DFT results

A (111) film of Co (about 14 Å thick) was studied in GGA-PBE, where its density of states within about 0.2 eV of the Fermi level equals 1.110 states/eV per atom, its spin polarisation near the Fermi level equals -72.74 % and its largest spin moment on one atom equals 1.727 μB.

Within DFT-LDA, the (100) face of orthorhombic PdNiGe2 (Pmn21, #31) (slab thickness = 5.3 Å) is found to have a density of states within about 0.2 eV of the Fermi level of 0.450 states/eV per atom.

The (111) face of Cu3Au-type MnNi3 (slab thickness = 8.2 Å) was studied in revPBE, where its density of states within about 0.2 eV of the Fermi level equals 1.020 states/eV per atom, its spin polarisation near the Fermi level equals -36.51 % and its largest spin moment on one atom equals 3.568 μB.

Within revPBE, the (10-10) face of trigonal HfTi2C3 (P-3m1, #164) (slab thickness = 5.5 Å) is found to have a density of states within about 0.2 eV of the Fermi level of 0.718 states/eV per atom.